Simulation summary

According to PET-OMat-S (machine-learned potential), orthorhombic As$_2$MoTi [Pmc2$_1$, #26] (-2% uniaxial strain along [001]) has an energy relative to the unstrained cell of 3.519 meV/atom and a uniaxial stress, positive in tension of -3.406 GPa.

At the EAM (force field) level, Fe2Pt3Ni2 [Cm] (-1% biaxial strain in the (010) plane) shows an energy relative to the unstrained cell of 1.843 meV/atom and a mean in-plane stress, positive in tension of -2.393 GPa.

At the PET-OMat-S (machine-learned potential) level, Hf4Al3 [P6/mmm] (+4.5% biaxial strain in the (0001) plane) shows an energy relative to the unstrained cell of 44.36 meV/atom and a mean in-plane stress, positive in tension of 7.835 GPa.

At the DFT-PBEsol level, orthorhombic silver orthothiophosphate [Pmn2$_1$, #31] (-2.4% uniaxial strain along [010]) shows an energy relative to the unstrained cell of 1.264 meV/atom and a uniaxial stress, positive in tension of -0.820 GPa.

According to DFT-PBEsol, Zr3TiO8 [P-43m] (-2.4% biaxial strain in the (001) plane) has an energy relative to the unstrained cell of 18.54 meV/atom and a mean in-plane stress, positive in tension of -11.57 GPa.

According to DFT-r2SCAN, rhombohedral BiHfMg$_2$O$_6$ [R3, #146] (-2.4% biaxial strain in the (0001) plane) (remark: doubtful) has an energy relative to the unstrained cell of 14.29 meV/atom.

At the MACE-MPA-0+D3(BJ) (machine-learned potential) level, Zn2OCl2 [Fddd] (+1.5% uniaxial strain along [001]) shows an energy relative to the unstrained cell of 1.044 meV/atom and a uniaxial stress, positive in tension of 1.338 GPa.

At the DFT-r2SCAN level, URe2 [P63/mmc] (+3% uniaxial strain along [0001], other dimensions held) (remark: doubtful) shows an energy relative to the unstrained cell of 15.73 meV/atom.

According to PET-OMat-S (machine-learned potential), rhombohedral Lu$_6$O$_{12}$Ta [R$\bar{3}$, #148] (-3% biaxial strain in the (0001) plane, other dimensions held) has an energy relative to the unstrained cell of 30.48 meV/atom and a mean in-plane stress, positive in tension of -13.77 GPa.

According to PET-OMat-S+D3(BJ) (machine-learned potential), Ga2S3 [I41md] (+1% uniaxial strain along [001]) has an energy relative to the unstrained cell of 0.330 meV/atom and a uniaxial stress, positive in tension of 0.448 GPa.

According to EAM (force field), Co2Pt4AuCu [P4mm] (-3% biaxial strain in the (110) plane) has an energy relative to the unstrained cell of 15.86 meV/atom and a mean in-plane stress, positive in tension of -6.454 GPa.

At the SevenNet-l3i5+D3(BJ) (machine-learned potential) level, monoclinic niobium diarsenide [C2/m, #12] (-3% biaxial strain in the (100) plane, other dimensions held) shows an energy relative to the unstrained cell of 33.02 meV/atom and a mean in-plane stress, positive in tension of -10.54 GPa.

At the DFT-r2SCAN level, orthorhombic ordered Fe$_2$Si$_{1.5}$Ge$_{1.5}$ [C222, #21] (+1.5% uniaxial strain along [001]) shows an energy relative to the unstrained cell of 2.046 meV/atom and a uniaxial stress, positive in tension of 3.524 GPa.

At the PET-OMat-S (machine-learned potential) level, orthorhombic HfNb$_2$P [Cmcm, #63] (+4.5% biaxial strain in the (001) plane) shows an energy relative to the unstrained cell of 49.54 meV/atom and a mean in-plane stress, positive in tension of 9.340 GPa.

According to DFT-r2SCAN, orthorhombic ordered InTe$_{0.5}$S$_{0.5}$ [Ima2, #46] (+1.2% biaxial strain in the (001) plane) has an energy relative to the unstrained cell of 1.190 meV/atom and a mean in-plane stress, positive in tension of 0.555 GPa.

According to MACE-MPA-0 (machine-learned potential), MoCo4Al5 [P4/mmm] (-1% biaxial strain in the (100) plane) has an energy relative to the unstrained cell of 1.879 meV/atom and a mean in-plane stress, positive in tension of -2.437 GPa.

At the DFT-r2SCAN level, y-YPS (+1% biaxial strain in the (010) plane, other dimensions held) shows an energy relative to the unstrained cell of 1.620 meV/atom and a mean in-plane stress, positive in tension of 2.437 GPa.

At the DFT-r2SCAN level, trigonal Au$_3$Cu$_2$ [P$\bar{3}$m1, #164] (+3.6% uniaxial strain along [11-20], other dimensions held) (remark: doubtful) shows an energy relative to the unstrained cell of 10.46 meV/atom.

At the PET-OMat-S (machine-learned potential) level, orthorhombic C$_6$CrSi$_4$Zr [Pmm2, #25] (-1% uniaxial strain along [001]) shows an energy relative to the unstrained cell of 0.745 meV/atom and a uniaxial stress, positive in tension of -2.129 GPa.

At the PET-OMat-S (machine-learned potential) level, orthorhombic Mn$_2$Pb$_3$Sn [Fmm2, #42] (+1.2% biaxial strain in the (001) plane) shows an energy relative to the unstrained cell of 1.723 meV/atom and a mean in-plane stress, positive in tension of 0.999 GPa.

According to DFT-r2SCAN, orthorhombic ordered InP$_{0.2}$As$_{0.8}$ [Imm2, #44] (+2.25% biaxial strain in the (100) plane) has an energy relative to the unstrained cell of 10.06 meV/atom and a mean in-plane stress, positive in tension of 2.511 GPa.

According to SevenNet-0 (machine-learned potential), monoclinic IrPSb [P2$_1$/c, #14] (-0.8% biaxial strain in the (001) plane) has an energy relative to the unstrained cell of 1.141 meV/atom and a mean in-plane stress, positive in tension of -1.170 GPa.

According to SevenNet-l3i5 (machine-learned potential), MoRu2Al6 [Fmmm] (+1% biaxial strain in the (001) plane, other dimensions held) has an energy relative to the unstrained cell of 3.037 meV/atom and a mean in-plane stress, positive in tension of 3.315 GPa.

At the SevenNet-l3i5 (machine-learned potential) level, trigonal NbTa$_5$ [P$\bar{3}$m1, #164] (-1.5% uniaxial strain along [0001]) shows an energy relative to the unstrained cell of 0.423 meV/atom and a uniaxial stress, positive in tension of -0.498 GPa.